Simulation summary

According to r²SCAN, Ag₈Au₃ in C2/m has a volume of 17 Å³ per atom.

According to r2SCAN's bands fitted to HSE06's (with spin-orbit coupling), chalcopyrite MgGeP₂ has a band gap of the bands used, in HSE06 with spin-orbit coupling of 2.11 eV.